Calculated properties

| crystal | space group | system | theory | result |
|---|---|---|---|---|
| SrTi2O5 | C2 | - | DFT-r2SCAN | electronic permittivity by r2SCAN 4.78 |
| SbN | Fm-3m | treated as non-magnetic | DFT-r2SCAN | formation energy 0.95 eV/atom |